Formula	Space group	System	Theory	Remark	Result
β-Si₃N₄(0001) with surface densities of 6.0 nm⁻² for NH₂ and 6.0 nm⁻² for NH	-	gain peak (mostly the antisymmetric N-H stretch of hydrogen-bonded NH2 bonded to Si) in the infrared difference spectrum (after less before, reacting groups only, field normal to the surface, 20 cm-1 line width) of the step Ru(dmbd)(CO)3 → Ru(dmbd)(CO)2* + CO (dmbd = 2,3-dimethylbutadiene), 1.5 nm² cell	r2SCAN+rVV10	not checked against measurements; the product may have lower forms	IR intensity gain per cell, expressed as a single line of equal peak height 53 km/mol
amorphous In2O3	-	In atom (bonded to 5 O; 3.23 Å from the defect) at an O vacancy holding two H (charge +2; as one H on metal and a hydroxyl; the missing O was bonded to 3 In; nearest metals In at 2.2 Å, In at 2.3 Å, In at 2.4 Å, In at 3.2 Å and In at 3.2 Å)	r2SCAN	not checked against measurements; a learned potential made the glass; without the cell's charged background, about 0.2 eV higher per unit of positive charge; with the core hole its sign may differ	initial-state contribution to the In 1s binding energy shift from the average over In atoms in the defect-free film 0.38 eV; In 1s BE shift (initial state only, same atom, defective minus pristine) 0.05 eV
gas-phase reaction MgCp(SiH3) → MgCp + SiH3	-	-	a collision-limit estimate on ωB97M(2)//PBE0-D3(BJ)	not checked against measurements	log10 of the upper-bound first-order rate constant (s⁻¹) in the high-pressure limit at 200 °C -9.9; log10 of the upper-bound first-order rate constant (s⁻¹) in the high-pressure limit at 300 °C -5.1; log10 of the upper-bound first-order rate constant (s⁻¹) in the high-pressure limit at 400 °C -1.7
orthorhombic nickel monosilicide (NiSi)	#62	Ge-C pair (Ge on Si's site and C off-centre on a vacant Ni site), MnP type structure, 96-site supercell, 2.01 Å apart, on lattice sites 2.26 Å apart, sharing 1 host neighbour, C beside 3 Si and 1 Ni	r2SCAN	-	minimum C-Si distance 1.88 Å; off-centre shift of carbon relative to its lattice site 0.94 Å
gallium(III) nitride (GaN)	-	Li on the Ga site next to F in an interstitial position, charge -1, atom: Li with 1 F at 1.75 Å, 3 N at 1.95 to 2.03 Å and 3 Ga at 2.66 to 2.72 Å, part of the defect	PBEsol ΔSCF on r2SCAN geometries	such values missed their lab check, which had only other elements	Li 1s BE shift referenced to the lithium-on-gallium defect with charge -2 0.87 eV
cubic platinum dialuminide (PtAl₂)	#225	B in an interstitial position, B takes a site of Pt and pushes that atom out, under 1 bar each of B2H6 and H2, if no compound forms	PBEsol on rescaled r2SCAN geometries	not checked against measurements; the lowest interstitial has a host atom off its site, which may take a high barrier to reach; in the undisturbed crystal it would dissolve less, bind to vacancies much more strongly and perhaps move faster; beyond the dilute limit, so only a formal value	base-10 logarithm of the solid solubility of boron at 800 °C in atoms per matrix atom 0.8
bare (101̄0) surface of wurtzite ZnO	-	etch step SF4(g) → F (on 2 Zn) + SF3 (on 1 O) (SF4 breaking its S-F bond), 1.34 nm² cell	r2SCAN+rVV10	-	change in zero-point energy from the separated reactants to the product 0.00 eV
aluminum nitride (AlN)	-	Li on the Al site next to Sc on the Al site, charge +1, spin 3/2, about Cs symmetry, nucleus: Al with 4 N at 1.85 to 1.91 Å, 1.91 Å from the atom with the most spin, mean of 2 alike	HSE06	-	quadrupole coupling constant C_Q(²⁷Al) 5.05 MHz; η 0.61; net unpaired spin inside the atomic Voronoi polyhedron -0.003 electrons; s-orbital spin population in the atom's PAW sphere -0.003 electrons; net p-electron spin within the atom's projector augmented-wave sphere -0.004 electrons; integrated d spin density inside the atomic PAW sphere 0.004 electrons
self-trapped holes (a peroxide at charge +2) in amorphous InGaZnO4 (cooled at 270 K/ps)	-	Fermi level at the conduction band minimum, against the perfect film	HISS	a learned potential made the glass; not checked against measurements, and a related check on crystals missed	standard deviation over sites of the formation energy at the VBM, charge +2 0.46 eV
amorphous InGaZnO_x (In/Ga/Zn molar ratio 2/1/2)	-	O atom (of a hydroxyl; neighbours Zn at 2.03 Å (which has 4 O), In at 2.15 Å (6 O), In at 2.29 Å (6 O); H at 1.011 Å; 1.01 Å from the defect) at interstitial H (charge +1; as a hydroxyl; nearest metals In at 2.6 Å, Zn at 2.7 Å, In at 2.7 Å, Ga at 2.7 Å and In at 3.0 Å)	HSE06 on r2SCAN geometries	such values missed their lab check; a learned potential made the glass	¹⁷O quadrupole coupling C_Q (eQV_zz/h) -4.15 MHz; quadrupole asymmetry parameter η 0.42
LiF(100) slab	-	ligand transfer F* + SiFCl3 → Cl* + SiF2Cl2, which hands Cl to a top Li atom (originally bonded to 5 F), 1.18 nm² cell	HSE06-D3(BJ)//r2SCAN+rVV10	not checked against measurements	reactant adsorption energy before reaction (negative means binding) -0.61 eV; ΔE_rxn (separated reactants → separated products) -0.36 eV; energy of reaction from the isolated reactants to the adsorbed products, without desorption -0.79 eV; desorption energy of the volatile product 0.43 eV
cubic cobalt monosilicide (CoSi)	#198	antisite disorder, long-range order parameter 0.90, where 1 is ordered and 0 random, begun with parallel moments, atoms at rest, averaged over directions	LDA + Kubo-Greenwood on PBEsol geometries	not checked against measurements; unreliable and perhaps mostly an artifact, as the method gives even the perfect crystal a sizable resistivity; the host has few or slow carriers, so it may be off severalfold	spin-resolved residual resistivity for spin aligned with the starting magnetization 720 micro-ohm cm; spin-resolved residual resistivity for spin opposite to the starting magnetization 620 micro-ohm cm
Mg3CdTe4	P-43m	interstitial H, an ordered alloy	DD-RSH-CAM	a lower state may be missing; spin-orbit coupling matters here, and is left out; this method missed its lab check	trap level E_t − E_v (+/-) 1.76 eV; trap depth E_c − E_t (+/-) 1.59 eV
cubic carbon (C)	#227	substitutional Ge impurity next to a substitutional N impurity, charge 0, spin 1/2, about Cs symmetry, nucleus: C with 4 C at 1.53 to 1.54 Å, 3.72 Å from the atom with the most spin, mean of 2 alike	DD-PBE0 on HSE06 geometries	-	isotropic ¹³C hyperfine coupling constant 13.7 MHz; ¹³C anisotropic hyperfine parameter b (A∥ = a + 2b) 1.23 MHz; net unpaired spin inside the atomic Voronoi polyhedron 0.010 electrons
AlN, layered hexagonal, buckling suppressed by constraint, cation-site dopants Mg (16.7%) and Zr (16.7%)	-	clamped to the wurtzite phase's (0001) plane at -2% biaxial strain, one quasi-random Al32Mg8Zr8N48 cell	LDA	not checked against measurements	unit-cell parameter a 3.162 Å; cell parameter c 4.578 Å
a Ga dangling bond (backed by three N) near the interface of SiO2 on GaN(1-100)	-	0.7 Å into the GaN from interface 2, total charge 0, reaction: Ga• + HF → Ga-F + H	r2SCAN	one path at one site in one model; an end point may not be fully relaxed; not checked against measurements	initial-state energy relative to the isolated neutral dangling bond and gas-phase HF -0.10 eV; formation energy of the final state from the neutral dangling bond and gas-phase HF 0.68 eV; reaction energy from isolated reactants to isolated products 0.69 eV
cleavage of the Sc–O bond by H₃PO₄ in water for the ScF₂(H₂O)-OSc(OH)₂(H₂O) cluster model of Sc₂O₃	-	3 further explicit waters, etchant at 1 mol/L, a path on which the metal first binds the new group	LC-ωPBE-D3(BJ)/SMD//B3LYP-D4	this method missed its lab check; the change with temperature is unreliable; the metal has fewer neighbors than in many solids, so may react far more easily than its film; the metal may hold too few waters; ωB97M-V's barriers on metals are below measured ones; forms with a further bridge, which can be much lower, were left out	log10 of the Eyring rate constant per bond (s⁻¹) at 80 °C and 1 M etchant 6.3; log10 of the Eyring rate constant per bond (s⁻¹) at 160 °C and 1 M etchant 7.4
amorphous Ga-Zn oxide (Ga:Zn = 2:1)	-	Ga atom (bonded to 5 O; to 4 O without the defect; 2.57 Å from the defect) at an O vacancy holding two H (charge +2; as one H on metal and a hydroxyl; the missing O was bonded to 2 Ga and 1 Zn; nearest metals Zn at 1.7 Å, Ga at 1.8 Å, Ga at 3.1 Å, Ga at 3.3 Å and Ga at 3.3 Å)	r2SCAN	not checked against measurements; a learned potential made the glass; includes a lasting rearrangement of the glass; without the cell's charged background, about 0.2 eV higher per unit of positive charge; with the core hole its sign may differ	initial-state contribution to the Ga 1s binding energy shift from the average over Ga atoms in the defect-free film 0.24 eV; Ga 1s BE shift (initial state only, same atom, defective minus pristine) 0.48 eV
Pt(111)-(2×2)-O (θ = 1/4, fcc sites)	-	Pt atom (in C9H15Pt; bonded to 8 C) of the adsorbed product of the step Pt(MeCp)Me3 → C9H15Pt* + H* (Pt(MeCp)Me3 dissociates at a C-H bond of the ring's methyl), coverage 0.94 per nm²	RPBE ΔSCF on r2SCAN+rVV10 geometries	not checked against measurements; the program warned about the relaxation's electronic state; the product may have lower forms; less sure for a transition metal in a compound	core-level Pt 4f7/2 binding-energy shift (relative to Pt bonded to 8 C in gaseous Pt(MeCp)Me3, after adding the adsorbate-free surface's work function) -0.30 eV
hydrogen interstitial (H_i) in amorphous Sn-Zn oxide with Sn:Zn = 1:2	-	Fermi level at the conduction band minimum, against ½H2	HSE06	a learned potential made the glass; not checked against measurements; some of its traps are shallow in r2SCAN, and may ionise in a larger cell	σ(E_f) over sites, q = -1 0.45 eV; standard deviation σ of the site-resolved formation energies at charge -1 (hydridic H only at charge -1) 0.40 eV
aniline adsorbed on a free monolayer of MoSe2	-	coverage 0.66 per nm², intact	r2SCAN+rVV10	-	shortest nonbonded distance from C of the adsorbed species to Se of the substrate surface 3.47 Å
the gas-phase abstraction WO2Cl2 + GeH3 → WO2Cl + GeH3Cl	-	-	ωB97X-D3(BJ)	-	Hirshfeld charge of W in the first product 0.77 e; newly formed Ge–Cl bond distance in product 2 2.15 Å; Mayer bond index for the Ge-Cl bond formed in the second product 1.01; Hirshfeld charge on Ge in the second product 0.33 e
gaseous CoCp(vtms)	-	name: (cyclopentadienyl)(vinyltrimethylsilane)cobalt	ωB97M-V//ωB97X-D3(BJ)	not checked against measurements; a ground state's spin is unsure	first adiabatic ionization energy 6.46 eV
clean Cu(111)	-	reaction H2O → OH* + H* (dissociative adsorption), 0.88 nm² cell	transition-state theory on rev-vdW-DF2//r2SCAN+rVV10	r2SCAN+rVV10 missed its lab check on barriers	log k (base 10, s⁻¹) referenced to the adsorbed state, T = 300 °C 3.3; log k (base 10, s⁻¹) referenced to the adsorbed state, T = 400 °C 4.7